DFT results

orthorhombic F6 Ge2 Te1 Ti1 (#38) by the Bethe-Salpeter equation (on r2SCAN's bands) → binding energy of the lowest singlet exciton by the Bethe-Salpeter equation 0.347 eV, height of the lowest singlet exciton above the lowest triplet 8.0 meV
Li2TlYO4 (I-4m2) by HSE06 hybrid DFT → calculated least direct gap 2.87 eV